InAl5N4P2 [R3] was studied in PET-OMat-S (machine-learned potential), where its VRH shear modulus G equals 50.63 GPa, its VRH-averaged elastic modulus E equals 131.4 GPa, its single-crystal elastic constant C11 equals 209.9 GPa, its single-crystal elastic constant C12 equals 83.56 GPa, its single-crystal elastic constant C13 equals 51.97 GPa and its single-crystal elastic constant C33 equals 187.7 GPa.

BaSrMg4Ag6 [P6/mmm] was studied in PET-OMat-S (machine-learned potential), where its VRH shear modulus G equals 21.65 GPa, its VRH-averaged elastic modulus E equals 56.18 GPa, its single-crystal elastic constant C11 equals 70.55 GPa, its single-crystal elastic constant C12 equals 30.61 GPa, its single-crystal elastic constant C13 equals 31.95 GPa and its single-crystal elastic constant C33 equals 88.64 GPa.